Calculated properties

zinc blende AsGa (space group F-43m), Ti_i, charge +2, spin 1, about C3v symmetry, nucleus: As with 4 Ga at 2.38 to 2.47 Å, 5.05 Å from the atom with the most spin, mean of 3 alike by r²SCAN on HSE06 geometries (remark: the isotropic part lacks core polarization; in a test radical the isotropic part was over 25% off the all-electron value) → isotropic ⁷⁵As hyperfine coupling a 11.4 MHz, axial ⁷⁵As hyperfine coupling b (A∥ = a + 2b) -0.47 MHz